{"compound": "ordered In0.75Ga0.25Se0.75S0.25", "space_group": "P3m1", "method": "r2SCAN+D3(BJ)", "electron effective mass m* [mₑ]": 0.12}
{"compound": "ordered Sc0.25Al0.75N", "space_group": "P-43m", "system": "constrained to the GaAl3N4 lattice", "method": "WC", "electron effective mass m* [mₑ]": 0.67}
{"compound": "Pb6SeS5", "space_group": "C2/m", "method": "DFT (PBE)", "remark": "doubtful", "electron effective mass m* [mₑ]": 0.15}
{"compound": "Zr5SiN8", "space_group": "R-3m", "method": "DFT (PBE)", "electron effective mass m* [mₑ]": 0.36}
{"compound": "Y2HfTiO7 (yttrium hafnium titanium oxide)", "space_group": "C2/m", "system": "C2/m ordered phase, 100% dissimilar pairs", "method": "WC", "remark": "doubtful", "electron effective mass m* [mₑ]": 2.75}
{"compound": "YScSi2O7", "space_group": "C2", "method": "DFT (PBE)", "electron effective mass m* [mₑ]": 2.02}
{"compound": "corundum-type indium oxide", "system": "biaxially strained by +3.6% in the (0001) plane", "method": "DFT (PBE)", "electron effective mass m* [mₑ]": 0.10, "observed": "unstrained In2O3 (Ia-3): electron mass = 0.3 m_e (density-of-states)"}
{"compound": "Pb2Si3C5", "space_group": "Cm", "method": "DFT (PBE)", "electron effective mass m* [mₑ]": 0.32}